Simulation summary

We ran r²SCAN+rVV10//rev-vdW-DF2 on SiBrI on Si-terminated tetragonal MoSi2(112) (remark: the same calculation in rev-vdW-DF2 missed its lab check) and found that its formation energy (against HBr(g), SiH4(g), HI(g) and H2(g)) is -2.55 eV. When an O atom (bonded to 2 In and 1 Ga; 3.73 Å from the defect) at interstitial H (charge +1; as a hydroxyl; nearest metals In at 2.5 Å, Zn at 2.5 Å, Zn at 2.7 Å, Zn at 2.7 Å and In at 2.7 Å) in amorphous phase of InGaZnO4 (270 K/ps quench) is calculated with r2SCAN meta-GGA (remark: such values missed their lab check; a learned potential made the glass), the quadrupole coupling C_Q of ¹⁷O is 5.97 MHz and the field-gradient asymmetry η is 0.48. When a Cl atom (in Cl2Si; bonded to Si, and to Ru of the surface) of reacted SiHCl3 (split into Cl2Si (on O and Ru), H (on Ru) and Cl (on Ru)) on (2×2)-O/Ru(0001) (0.25 ML, hcp hollow) (adsorbed at a surface density of 0.99 × 10¹⁴ per cm²) is calculated with r²SCAN ΔSCF on r²SCAN+rVV10 geometries (remark: not checked against measurements; other products may be lower), the core-level Cl 2p3/2 binding-energy shift (relative to Cl bonded to Si in gaseous SiHCl3, after adding the adsorbate-free surface's work function) is -2.58 eV, the initial-state part of the Cl 2p3/2 shift (relative to Cl bonded to Si in gaseous SiHCl3, after adding the adsorbate-free surface's work function) is 0.35 eV and the final-state (screening) part of the Cl 2p3/2 shift (relative to Cl bonded to Si in gaseous SiHCl3, after adding the adsorbate-free surface's work function) is -2.93 eV. When the reaction O-H* + Hf(MeCp)2Me(OMe) → O-Hf(MeCp)2Me* + MeOH (Hf(MeCp)2Me(OMe) = methoxo(methyl)bis(methylcyclopentadienyl)hafnium) at a full inhibitor layer of (dimethylamino)trimethylsilane (bound by SiMe3(NMe2) + H* → SiC3H9* + C2H7N; 2.5 per nm²) on amorphous HfO2 surface bearing 6.7 OH groups per nm² (10 Pa gas pressure, 1.19 nm² cell) is calculated with transition-state theory on r²SCAN+rVV10 (remark: not checked against measurements; a surface atom is drawn up, over an unknown barrier; an unconfirmed saddle; one patch of a glass that a learned potential made; with estimated vibrations), the log10 of the net rate per site in s⁻¹, ignoring competing reactions (150 °C) is -23.1, the log10 of the net rate per site in s⁻¹, ignoring competing reactions (250 °C) is -19.4 and the log10 of the net rate per site in s⁻¹, ignoring competing reactions (350 °C) is -17.0. We ran PBE0-D3(BJ) on the gas-phase reaction AuCl(NH3) → AuCl + NH3 (remark: this method missed its lab check) and found that its bond dissociation enthalpy at 298 K is 190.8 kJ/mol and its reaction entropy at 298 K and 1 bar is 143 J/(mol K). When interstitial hydrogen in amorphous indium gallium zinc oxide (In:Ga:Zn = 3:2:1) (structure 7, 174 atoms per cell) is calculated with HISS (remark: a learned potential made the glass; the activation energy is too high, to judge by measurements), the long-range migration barrier from the deepest site (charge +1) is 1.45 eV. We ran DFT (PBEsol) on cleavage through a sheet of interstitial N in the (0001) plane of Co (space group P63/mmc) (4.78 N per nm² or 1 per 4 primitive cells of the plane, neutral cell, cut between atomic planes 1.98 Å apart, with N in the crystal before cleaving) and found that its Bader charge of N is -1.12 e, its shortest N-Co distance is 1.824 Å, its magnetic moment of N is 0.01 μB and its expansion normal to the sheet is 0.19 Å. When the reaction Ge2H6(g) → GeH3* + GeH3* (dissociative adsorption) at the two atoms of one dimer (bare Si and bare Si) on otherwise bromine-terminated Si(001) 2x1 surface (2.36 nm² surface cell) is calculated with transition-state theory on RPBE//r²SCAN+rVV10 (remark: r2SCAN+rVV10 missed its lab check on barriers; a lower path may exist), the log10 of the rate of crossing the barrier in s⁻¹ (from the gas at 1 Torr, per free site, 400 °C) is -8.3, the log10 of the rate of crossing the barrier in s⁻¹ (from the gas at 1 Torr, per free site, 600 °C) is -6.1, the log10 of the rate of crossing the barrier in s⁻¹ (from the gas at 1 Torr, per free site, 800 °C) is -4.6 and the log10 of the rate of crossing the barrier in s⁻¹ (from the gas at 1 Torr, per free site, 1000 °C) is -3.6.